Formula, Space group, System, measured, Theory, Remark, Surface formation energy [J/m²]
Ga3As2Sb, P3m1, "(11-20) slab, 8.4-Å-thick slab", -, PET-MAD-S 1.6+D3(BJ) (machine-learned potential), -, 0.73
D019 Ni3Sn, -, "(0001) slab, 4.2-Å-thick slab", -, PET-OMat-S (machine-learned potential), -, 1.33
akimotoite (MgSiO3), R-3, "(11-20) slab, 4.7-Å-thick slab", -, optB88-vdW, doubtful: it includes the strain energy of another functional's geometry, 1.51
CuO, P4_2/mmc, "(101) slab, 7.7-Å-thick slab", -, GGA-PBE, -, 0.58
PdNiGe, P4/nmm, "(100) slab, 7.2-Å-thick slab", -, r²SCAN, doubtful: it includes the strain energy of another functional's geometry, 1.66
CSi3, R3m, "(11-20) surface, 4.9 Å film", -, PET-MAD-S 1.6 (machine-learned potential), -, 1.21
In6P3Sb2As, Cm, "(010) surface, 13.0 Å film", -, SevenNet-0 (machine-learned potential), -, 0.32
BaSrHf2O6, I-42m, "(100) surface, 11.7 Å film", -, MACE-MPA-0 (machine-learned potential), -, 1.16
ordered Ga0.75Al0.25P0.25As0.75, Cm, "(010) slab, 4.0-Å-thick slab", -, r²SCAN, -, 0.63
La2ScAlO6, R-3, "(11-20) surface, 8.3 Å film", -, GGA-PBE, doubtful: it includes the strain energy of another functional's geometry, 1.15
ordered Ta0.5Nb0.5C, R-3m, "(11-20) slab, 4.7-Å-thick slab", -, WC, doubtful: it includes the strain energy of another functional's geometry, 3.68
Sn3CGe2, P3m1, "(11-20) slab, 4.1-Å-thick slab", -, PET-OMat-S (machine-learned potential), -, 0.42
InAlNSb, P3m1, "(11-20) slab, 7.8-Å-thick slab", -, GGA-PBEsol, -, 0.21
ordered Mg0.5Hg0.5S, P4/mmm, "(110) slab, 10.9-Å-thick slab", -, PET-OMAD-S (machine-learned potential), -, 0.31
InScO3, P3m1, "(11-20) surface, 10.1 Å film", -, GGA-PBEsol, -, 1.50
PtPdGeSi, Pmn2_1, "(100) slab, 5.4-Å-thick slab", -, GGA-PBE, -, 1.20
ZrTi2N3, P-3m1, "(10-10) surface, 8.0 Å film", -, rev-vdW-DF2, doubtful: it includes the strain energy of another functional's geometry, 2.96
Al2GaP2As, P3m1, "(11-20) slab, 7.8-Å-thick slab", -, MACE-MPA-0+D3(BJ) (machine-learned potential), -, 0.96
tetrataenite (FeNi), -, "(110) slab, 7.0-Å-thick slab", -, SevenNet-0 (machine-learned potential), -, 2.03
KMgAs, P4/nmm, "(100) slab, 4.6-Å-thick slab", -, PET-OMat-S+D3(BJ) (machine-learned potential), -, 0.61
zinc-blende AlAs, F-43m, "(110) slab, 6.1-Å-thick slab", -, SevenNet-0 (machine-learned potential), -, 0.59
Ge2Sb2Te5, Cm, "(010) slab, 12.2-Å-thick slab", -, PET-OMat-S (machine-learned potential), -, 0.07
AuPdSn2, P-3m1, "(11-20) slab, 4.2-Å-thick slab", -, GGA-PBE, -, 0.60
bcc In, -, "(111) slab, 4.3-Å-thick slab", In (I4/mmm): mean surface energy = 0.6 J/m², CHGNet 0.3.0 (machine-learned potential), doubtful, 0.19
FeB, Pnma, "(001) slab, 7.9-Å-thick slab", -, optB88-vdW, doubtful: it includes the strain energy of another functional's geometry, 3.04
Mg3Au, P63/mmc, "(0001) surface, 4.2 Å film", -, SevenNet-l3i5 (machine-learned potential), -, 0.69
trigonal Te, P3_121, "(0001) slab, 4.0-Å-thick slab", -, MACE-MPA-0 (machine-learned potential), doubtful, 0.32
WPb2, P6222, "(0001) surface, 10.2 Å film", -, GGA-PBE, -, 0.46
hcp Co, -, "(0001) slab, 18.1-Å-thick slab", "Co (β (HCP), P63/mmc): mean surface energy = 2.1 J/m²", MEAM (force field), -, 2.10
beta-HgS, -, "(110) slab, 22.9-Å-thick slab", -, GGA-PBEsol, -, 0.24
ordered In0.2Ga0.8As, Imm2, "(100) slab, 4.1-Å-thick slab", -, DFT-LDA, -, 0.63
ZnSiN2, R3m, "(11-20) surface, 9.1 Å film", -, PW91, doubtful: it includes the strain energy of another functional's geometry, 0.97